Calculated properties

Within phonons at Γ and the response to a field (r2SCAN), InGeSe (R-3m) (temperature: 600, bands: hse06, carriers: holes, doping: 19) is found to have a low-frequency dielectric constant used as input to AMSET of 11.1 and an effective POP energy of 24 meV.

Within phonons at Γ and the response to a field (r2SCAN+rVV10), InLiTeS (I212121) is found to have a low-frequency dielectric constant used as input to AMSET of 8.9 and an effective POP energy of 31 meV.

Within phonons at Γ and the response to a field (r2SCAN+rVV10), BiGeTe3 (R-3) (temperature: 600, bands: hse06, carriers: electrons, doping: 19) is found to have a low-frequency dielectric constant used as input to AMSET of 27.8 and an effective POP energy of 15 meV.

MgB4 (Pnma) (temperature: 900, bands: hse06, carriers: electrons, doping: 19) was studied in phonons at Γ and the response to a field (r2SCAN), where its low-frequency dielectric constant used as input to AMSET equals 22.0 and its effective POP energy equals 38 meV.

Cd3Mg2TeS4 (I-4m2) was studied in phonons at Γ and the response to a field (r2SCAN), where its low-frequency dielectric constant used as input to AMSET equals 8.4 and its effective POP energy equals 35 meV.

Within phonons at Γ and the response to a field (r2SCAN+rVV10), CdCa2Sb2 (Pnma) is found to have a low-frequency dielectric constant used as input to AMSET of 23.9 and an effective POP energy of 18 meV.

GaTlO2 (Ima2) was studied in phonons at Γ and the response to a field (r2SCAN), where its low-frequency dielectric constant used as input to AMSET equals 21.5 and its effective POP energy equals 36 meV.

Within phonons at Γ and the response to a field (r2SCAN), SnBaI4 (P2/c) is found to have a low-frequency dielectric constant used as input to AMSET of 14.4 and an effective POP energy of 14 meV.

ZnNa2SiTe4 (I-42m) was studied in phonons at Γ and the response to a field (r2SCAN+rVV10), where its low-frequency dielectric constant used as input to AMSET equals 15.0 and its effective POP energy equals 17 meV.

In2Ba3P4 (C2/c) (temperature: 600, carriers: electrons, doping: 19) was studied in phonons at Γ and the response to a field (r2SCAN+rVV10), where its low-frequency dielectric constant used as input to AMSET equals 18.2 and its effective POP energy equals 26 meV.

Be2HgTe3 (Cc) was studied in phonons at Γ and the response to a field (r2SCAN), where its low-frequency dielectric constant used as input to AMSET equals 12.2 and its effective POP energy equals 16 meV.

Within phonons at Γ and the response to a field (r2SCAN+rVV10), ordered Mg0.5Hg0.5Te (I-42d) (temperature: 600, bands: hse06, carriers: holes, doping: 19) is found to have a low-frequency dielectric constant used as input to AMSET of 12.8 and an effective POP energy of 13 meV.

PbLi2GeS4 (I-42m) (temperature: 600, bands: hse06, carriers: holes, doping: 19) was studied in phonons at Γ and the response to a field (r2SCAN+rVV10), where its low-frequency dielectric constant used as input to AMSET equals 66.0 and its effective POP energy equals 20 meV.

GaAlSb2 (P-4m2) was studied in phonons at Γ and the response to a field (r2SCAN+rVV10), where its low-frequency dielectric constant used as input to AMSET equals 13.6 and its effective POP energy equals 32 meV.

GaZn2AgS4 (I-42m) was studied in phonons at Γ and the response to a field (r2SCAN), where its low-frequency dielectric constant used as input to AMSET equals 8.8 and its effective POP energy equals 40 meV.

Mg2InSbN4 (Pmn21) was studied in phonons at Γ and the response to a field (r2SCAN), where its low-frequency dielectric constant used as input to AMSET equals 9.5 and its effective POP energy equals 77 meV.